Computed values

We ran WC on LuBaO6Cl (P312, no. 149) and found that its lowest optical phonon at the zone centre (negative if imaginary) is -63.99 cm⁻¹.
We ran rev-vdW-DF2 on CuSbSe (Pmn21, no. 31) and found that its volume is 21 Å³ per atom.